Simulation summary

According to r2SCAN + Kubo-Greenwood on PBEsol geometries, random substitution of nickel by niobium in NiSi (nickel monosilicide) [Pnma] (6.2 defects per 100 lattice sites, i.e. 12% of the Ni sublattice, static lattice, directionally averaged) (remark: a cell changed shape, which a film might not allow; not fully relaxed) has a residual resistivity ρ<sub>0</sub> of 176 μΩ cm and a residual resistivity per unit defect concentration of 28 μΩ cm per % of sites.